Computed values

Formula  Symmetry  Case  Functional  Remark  Result  experiment
Y4Rh4PbSi3  I4mm  -  HSE06 hybrid DFT  -  min. optical phonon freq. at Γ (imag. as negative) 81.00 cm^-1  -
InGa2AlP4  #121  -  r2SCAN meta-GGA  -  min. optical phonon freq. at Γ (imag. as negative) 94.67 cm^-1  -
HgCN2  #14  -  OFR2  -  calculated bandgap 1.87 eV  -
ordered Mg0.5Zn0.5O  #129  -  HSE06 hybrid DFT  -  calculated bandgap 3.72 eV  Mg0.5Zn0.5O (alloy): band gap 4.5 eV (film)
Pd6InSb  #187  -  PET-OMat-S (machine-learned potential)  -  min. optical phonon freq. at Γ (imag. as negative) 40.51 cm^-1  -
Nb4InC2O  P-6m2  -  SevenNet-l3i5 (machine-learned potential)  without LO-TO splitting  highest phonon wavenumber at q = 0 (without LO–TO splitting) 621 cm^-1  -
MgCN2  #166  biaxially strained by +0.75% in the (0001) plane  HSE06 hybrid DFT  -  cell volume per atom 11.0 A^3/atom  -
In5NAs3Sb  R3m  at 0.5 GPa  SevenNet-0 (machine-learned potential)  without LO-TO splitting  highest phonon wavenumber at q = 0 (without LO–TO splitting) 484 cm^-1  -
TiAu4  #87  uniaxial strain ε = -0.75% along [100]  r²SCAN-L  -  mean density of states in a window of roughly ±0.2 eV centred on E_F 0.725 states/eV per atom; E_strained − E_unstrained 0.215 meV atom⁻¹; uniaxial stress (tension positive) -0.535 GPa  -
Cd3Sb2S4Te2  #166  keeping the Ca3Sb2S4Te2 lattice  rVV10  without LO-TO splitting  highest phonon wavenumber at q = 0 (without LO–TO splitting) 226 cm^-1  -
Mg2CdHg2Te5  #160  -  DFT-LDA  -  cell volume per atom 33.1 A^3/atom  -
ScHfNi2  Cmmm  -  PBEsol+DMFT  -  calculated bandgap 0.00 eV  -